Within r²SCAN, Sc at the Σ5 (310)[001] symmetric tilt grain boundary in bcc Mo (substituting for Mo, 3.19 solute atoms per nm²) is found to have a shortest Sc-Mo distance of 2.71 Å, a Bader charge of the Sc solute of 1.38 e and an expansion normal to the boundary, relative to the clean one of 0.11 Å.